Calculated properties

| crystal | symmetry | system | theory | remark | result |
|---|---|---|---|---|---|
| Heusler Ni2ZrGa | Fm-3m | r2SCAN structure | HSE06 | the lattice has imaginary phonons at 295 K in one or more functionals | ballistic-limit conductance per cross-sectional area, current crossing the (001) plane 0.638 ×10¹⁵ S/m²; ballistic-limit conductance per cross-sectional area, current crossing the (110) plane 0.686 ×10¹⁵ S/m²; ballistic-limit conductance per cross-sectional area, current crossing the (111) plane 0.724 ×10¹⁵ S/m² |
| beta-Si3N4 | P63/m | Mn on Si's site, charge +1, spin 1, about Cs symmetry, nucleus: Si with 4 N at 1.72 to 1.78 Å, 3.02 Å from the atom with the most spin | DD-PBE0 on HSE06 geometries | - | spin-up minus spin-down electron count in the atom's Voronoi cell 0.006 electrons |
| bare NiSi(010), in the setting Pnma, whose b is the shortest axis | - | Pt atom (bonded to 4 C, and to Si of the surface) of intact adsorbed Pt(MeCp)Me3, coverage 0.89 per nm² | RPBE ΔSCF on r2SCAN+rVV10 geometries | not checked against measurements; the thin slab distorts; the surface is metastable, as it has a lower form; partly dissociated, with a bond stretched by over 18%; at best metastable, as a reacted form is lower; less sure for a transition metal in a compound | core-level Pt 4f7/2 binding-energy shift (relative to Pt bonded to 8 C in gaseous Pt(MeCp)Me3, after adding the adsorbate-free surface's work function) -1.35 eV |
| one Zr atom on free-standing graphene with a divacancy | - | - | RPBE on r2SCAN+rVV10 geometries | not checked against measurements; leaving the opening costs more | cross-layer diffusion barrier starting at the landing site 2.20 eV |
| wurtzite Al0.67Sc0.33N with Ti on 2.08% of the cation sites and C on 2.08% of the anion sites | - | zero stress, one Al31Sc16TiCN47 special quasirandom structure (SQS) | r²SCAN | the same calculation in r2SCAN+rVV10 missed its lab check | square of the thickness-mode electromechanical coupling factor kt 20.4 % |
| Ru(0001) with 8.9 F per nm² on its terrace | - | etch step *RuF3 + *F → RuF4(g) (the Ru is an adatom, and takes F from the terrace), 1.01 nm² cell | r2SCAN+rVV10 | not checked against measurements; the open-shell product is less sure; the path was followed in a higher electronic state | energy change on desorption of the gaseous product 3.48 eV |
| gas-phase dissociative electron attachment e⁻ + GaH(OtBu) → GaH + OtBu⁻ | - | - | B2GP-PLYP-D3(BJ)//ωB97X-D3(BJ) | not checked against measurements | 0 K thermochemical threshold energy 0.73 eV |
| Ru_3/α-MoO3(010) (clean surface) | - | lowest in energy among the heaped or upright isomers | r2SCAN+rVV10 | an atom lies within the surface | closest Ru···Ru contact within the cluster 2.46 Å; nearest-neighbor distance to a surface O atom 1.94 Å; qB(cluster) 2.40 e; total Hirshfeld spin moment of the cluster 1.9 μB; E_adh (vs. isolated cluster at its as-adsorbed geometry, positive if bound) 8.07 eV |
| iridium (Ir) | Fm-3m | freestanding (111) thin film (t = 3.11 nm), slab of 14 atomic layers, ordered O adlayer (7.8 atoms/nm²) on the top surface | PBEsol on rescaled r2SCAN geometries | not checked against measurements | E_ads per O atom (vs. ½ O2, negative = exothermic, ZPE excluded) -1.81 eV |
| c-indium oxide | - | Cu(i) defect, q = +1, defect density 1×10²⁰ cm⁻³, without phonon-carrier scattering | PBEsol (partly with r2SCAN force constants) + T-matrix and Boltzmann transport | the same calculation in r2SCAN missed its lab check on dopants that give free carriers; the defect's scattering is probably a little low; rough, as an atom is too loosely held to be harmonic | mean inverse phonon lifetime at 0.5 THz from defect-induced force-constant changes alone 1.4 ns⁻¹; mean inverse phonon lifetime at 1 THz from defect-induced force-constant changes alone 53 ns⁻¹; mean inverse phonon lifetime at 1.5 THz from defect-induced force-constant changes alone 290 ns⁻¹; mean inverse phonon lifetime at 2 THz from defect-induced force-constant changes alone 170 ns⁻¹; mean inverse phonon lifetime at 3 THz from defect-induced force-constant changes alone 97 ns⁻¹; mean inverse phonon lifetime at 4 THz from defect-induced force-constant changes alone 72 ns⁻¹ |
| HfOsSi | P-62m | r2SCAN lattice parameters and atomic positions | PBEsol | - | ballistic-limit conductance per cross-sectional area, current crossing the (0001) plane 0.815 ×10¹⁵ S/m²; ballistic-limit conductance per cross-sectional area, current crossing the (10-10) plane 0.268 ×10¹⁵ S/m²; ballistic-limit conductance per cross-sectional area, current crossing the (11-20) plane 0.265 ×10¹⁵ S/m²; ballistic-limit conductance per cross-sectional area, current crossing the (10-11) plane 0.715 ×10¹⁵ S/m² |
| low-density a-InGaZnO4 (ρ = 5.53 g/cm³) | - | O atom (bonded to 2 In, 1 Ga and 1 Zn; 3.82 Å from the defect) at interstitial H (charge -1; as H on metal; nearest metals Ga at 1.6 Å, In at 2.5 Å, In at 2.5 Å, Zn at 2.6 Å and Ga at 2.6 Å) | r²SCAN | such values missed their lab check; a learned potential made the glass; usually not the lowest form at this charge | C_Q(¹⁷O) -2.69 MHz; EFG asymmetry parameter η 0.33 |
| process e⁻ + Sn(O2CH)2 → Sn(O2CH) + O2CH⁻ (dissociative attachment, gas phase) | - | - | PBE0-D3(BJ)//ωB97X-D3(BJ) | not checked against measurements | 0 K thermochemical threshold energy 0.73 eV |
| a Ga dangling bond (backed by three N) near the interface of SiO2 on the polar faces of GaN | - | 0.7 Å into the GaN from interface 1, the Ga face, (0001), of GaN against SiO2, total charge 0, reaction: Ga-H + HF → Ga-F + H2 | r²SCAN | one path at one site in one model; the H2 is bound to the site; an end point may not be fully relaxed; not checked against measurements | reactant-state energy measured from the neutral passivated site and a gas-phase HF molecule at infinite separation -0.22 eV; reaction energy from isolated reactants to isolated products -0.68 eV |
| Li adatom on the Al/Li-terminated L1_2-Al3Li(110) surface | - | surface atoms repositioned to the most stable arrangement identified in the cell of the ideal termination | RPBE + transition-state theory with r2SCAN vibrations | the same calculation in r2SCAN missed its lab check on pure metals' adatoms; this form of the face wouldn't be stable in equilibrium | lg D_defect (D in cm²/s, 300 °C, along [001]) -6.3 |
| amorphous SiO2 with 4.1 OH per nm² | - | Hf atom (in C5H5Hf; bonded to 5 C, and to 3 O of the surface) of the adsorbed product of the step O-H* + (O)2Hf(C5H5)(NMe2)* → (O)3Hf(C5H5)* + HNMe2 (earlier: HfCp(NMe2)3 binds at O-H and loses NMe2 as HNMe2, then the grafted group loses NMe2 as HNMe2 to another O-H), coverage 0.69 per nm² | HSE06 ΔSCF on r2SCAN+rVV10 geometries | its lab check passed, but had no case like this; one small patch, and a learned potential made the glass; the surface is metastable, as it has a lower form; its calibration, in a metal, may not carry over; the product may have lower forms; less sure for a transition metal in a compound | Hf 4f7/2 XPS binding energy referred to the vacuum level of the surface before adsorption and calibrated to a single measured peak 22.71 eV |
| zinc-blende ZnTe | - | Ru(Zn) defect | DD-RSH-CAM | - | d_min(Ru–Te), q = +2 2.52 Å; Ru displacement from the ideal lattice site, charge state +2 0.11 Å; d_min(Ru–Te), q = +1 2.56 Å; Ru displacement from the ideal lattice site, charge state +1 0.08 Å; d_min(Ru–Te), q = 0 2.57 Å; Ru displacement from the ideal lattice site, charge state 0 0.01 Å |
| Pt(001)/P4mm-PbTiO3(001)/Pt(001) junction in short circuit | - | 17 cation planes thick, ending in PbO, fcc Pt strained to fit the film, abrupt single-domain model | r2SCAN+rVV10 | not checked against measurements | minimum principal strain of the electrode matched to the film (tensile positive) -1.4 %; algebraically larger principal strain of the electrode made commensurate with the film (compression negative) -1.4 % |
| gaseous HSO2 | - | name: hydridodioxosulfur | ωB97X-D3(BJ) | - | harmonic vibrational frequency of mode 1 of 6 (ascending order) 476 cm^-1; harmonic vibrational frequency of mode 2 of 6 (ascending order) 840 cm^-1; harmonic vibrational frequency of mode 3 of 6 (ascending order) 1020 cm^-1; harmonic vibrational frequency of mode 4 of 6 (ascending order) 1136 cm^-1; harmonic vibrational frequency of mode 5 of 6 (ascending order) 1351 cm^-1; harmonic vibrational frequency of mode 6 of 6 (ascending order) 2400 cm^-1 |
| gaseous Zr(OMe)4(NH3) | - | name: amminetetramethoxozirconium | binary-encounter-Bethe (BEB) theory on Hartree-Fock orbitals with an ωB97M-V threshold | not checked against measurements; Hartree-Fock's electronic state may differ from DFT's | total ionisation cross section σ_ion for 10 eV electrons 0.234 Å²; total ionisation cross section σ_ion for 12 eV electrons 1.02 Å²; total ionisation cross section σ_ion for 15 eV electrons 3.08 Å²; total ionisation cross section σ_ion for 20 eV electrons 7.80 Å²; total ionisation cross section σ_ion for 30 eV electrons 15.6 Å²; total ionisation cross section σ_ion for 50 eV electrons 22.7 Å² |
| Mg/V co-substituted wurtzite AlN with cation-site fractions of 4.17% Mg and 2.08% V | - | 0 GPa, one Al45Mg2VN48 quasirandom supercell, lowest of the unconstrained ferroelectric switching paths found, 48 formula units | r2SCAN+rVV10 | - | transition-state volume per cation 21.36 Å^3; c/a (TS) 1.615; theoretical VBM–CBM gap (at the transition state) 1.62 eV |
| electron-impact ion-pair formation from gas-phase SbCl2Br giving SbClBr⁺ and Cl⁻ | - | - | r2SCAN-D4//ωB97X-D3(BJ) | not checked against measurements | 0 K thermochemical threshold energy 7.99 eV |
| Al(CH3)Cl2(a) → Al(CH3)Cl(a) + Cl(a) on NiAl(110)-Al/Ni | - | - | rev-vdW-DF2 | - | breaking Al-Cl bond distance at the TS 2.62 Å; abs(ν_imag) at the TS, rigid slab 32 cm^-1; net adsorbate charge at the transition state from Bader analysis -0.33 e; ZPE difference between transition state and initial state -0.02 eV |
| amorphous HfO2 with 6.7 OH per nm² | - | reaction O-H* + Hf(NMe2)4 → O-Hf(NMe2)3* + HNMe2 (Hf(NMe2)4 = tetrakis(dimethylamido)hafnium) at a full inhibitor layer of trichloro(propyl)silane (bound by Si(nPr)Cl3 + H* → SiC3H7Cl2* + HCl; 2.5 per nm²), less one molecule per cell,, 1.19 nm² cell, gas at 10 Pa | transition-state theory on rev-vdW-DF2//r2SCAN+rVV10 | not checked against measurements; a surface atom is drawn up, over an unknown barrier; from a constrained structure, not a true saddle; one patch of a glass that a learned potential made; the top may be a constrained point on the way into the layer; with estimated vibrations | log10 of the site-normalized net reaction rate in s⁻¹ at 150 °C, with competing channels neglected -9.7; log10 of the site-normalized net reaction rate in s⁻¹ at 250 °C, with competing channels neglected -8.9; log10 of the site-normalized net reaction rate in s⁻¹ at 350 °C, with competing channels neglected -8.3 |